Computed values

Mo2Ga2C in P63/mmc, Si substituting for Ga, 1 in 16; SOGGA (remark: doubtful: it includes the strain energy of another functional's geometry); substitution energy -0.12 eV
B3 beryllium selenide, C dopant on a Be site, 1 in 27; HSE06 hybrid DFT (remark: doubtful: it includes the strain energy of another functional's geometry); substitution energy 7.08 eV